Calculated properties

Q: What does rVV10 give for C7H4I2Se (P2_1/m, no. 11)?
A: The effective mass of electrons is 1.52 m₀.